Simulation summary

Q: What does r²SCAN+rVV10 give for monoclinic Li2TbYTe4 (Cm, monoclinic)?
A: The compression modulus is 38 GPa.

Task: estimate the the study of a defect in HSE06 (with r²SCAN+rVV10's lattice and size correction) result for a S vacancy in orthorhombic Bi2CdGeS6 (Pmn21, orthorhombic).
Answer: ΔE between deepest V_anion level and nearest band edge (HSE06) 1.13 eV

Q: What does r2SCAN give for rhombohedral Ca2CuO2Cl (R-3m, rhombohedral)?
A: The net magnetic moment μ is 0.00 Bohr magnetons per atom.

Q: What does r²SCAN+DMFT at 600 K with a fixed double counting, paramagnetic give for Fe4CoSb4 (I4/m) (double counting: fixed, kelvin: 600)?
A: The paramagnetic DMFT band gap is 0.0 eV and the largest PM-state long-lived site magnetic moment along one axis calculated with DMFT is 1.51 Bohr magnetons.

Q: What does DD-r²SCANH with spin-orbit coupling give for monoclinic Li12Cu10Te11 (C2, monoclinic)?
A: The DD-r²SCANH direct–fundamental gap difference Eg,dir − Eg is 0.23 eV.

Q: What does r²SCAN+rVV10 give for monoclinic K3Mg2SbO6 (C2/m, monoclinic)?
A: The heat of formation is -2.21 eV atom⁻¹.

Task: estimate the r²SCAN+U result for monoclinic Mo7Si16AsO48 (P2, monoclinic).
Answer: calculated bandgap energy 1.28 eV

Task: estimate the r²SCAN+rVV10 result for tetragonal CdIn2Te4 (P-42m, tetragonal).
Answer: heat of formation -0.47 eV atom⁻¹

Task: estimate the HSE06 result for orthorhombic Rb2Zn2BeSe4 (Ibam, orthorhombic).
Answer: net magnetic moment μ 0.00 Bohr magnetons per atom

Q: What does HSE06 give for orthorhombic AlSiCN (Pmn21, orthorhombic)?
A: The calculated direct band gap is 2.36 eV.

Q: What does r2SCAN give for a (100)-oriented surface of monoclinic CaLaAl3O7 (P21, monoclinic)?
A: The surface energy σ is 1.36 J/m^2.

Task: estimate the HSE06 result for GdH9C6O9 (P21).
Answer: calculated direct band gap 6.41 eV